First-principles data

| Crystal | Space group | Functional | Result |
|---|---|---|---|
| AlBNAs | R3m | PET-OMat-S (machine-learned potential) | VRH shear modulus G 96.68 GPa; Hill-averaged Young's modulus 236.4 GPa; c11 311.1 GPa; c12 64.60 GPa; c13 52.45 GPa; c33 318.4 GPa |
| AuCu3-type ScIn3 | Pm-3m | CHGNet 0.3.0 (machine-learned potential) | VRH shear modulus G 2.98 GPa; Hill-averaged Young's modulus 8.79 GPa; c11 54.95 GPa; c12 50.83 GPa; c44 3.83 GPa; Hill-averaged Poisson ratio 0.472 |